Simulation summary

Within r²SCAN with HSE06 band edges, Mn in an interstitial position in cubic diamond (C) (remark: a lower state may be missing) is found to have a maximum stable charge state, q_max of 1 e.
Within hybrid DFT (HSE06), Mg in an interstitial position in wurtzite BeO in P6₃mc (remark: the carriers may be the host's own; a lower state may be missing; a further charge may be stable; this method missed its lab check) is found to have a maximum stable charge state, q_max of 2 e.
Within DD-RSH-CAM, interstitial W in diamond-cubic Ge in Fd-3m (remark: a lower state may be missing; a charge may not be stable; a further charge may be stable; this method missed its lab check) is found to have a maximum stable charge state, q_max of 1 e.
Be on Al's site in ScAl7N8 in Cm (an ordered alloy, on the 2a site with 4 N neighbours at a mean 1.91 Å) was studied in r²SCAN with HSE06 band edges (remark: this method missed its lab check), where its maximum stable charge state, q_max equals 1 e and its minimum stable charge q_min equals -1 e.